Calculated properties

Crystal & Functional & Remark & Shortest distance to an W atom at the most stable adsorption site [Å] & z_ad − z_top(clean) at the lowest-energy site [Å] & q_Bader at the most stable adsorption site [e] & Adatom local spin magnetic moment, magnitude, by Hirshfeld analysis at the energetically most favorable site [μ_B] \\
\hline
F adatom on W(100) & r²SCAN+rVV10 & the slab's magnetism may be an artefact & 2.13 & 1.69 & -0.74 & 0.00 \\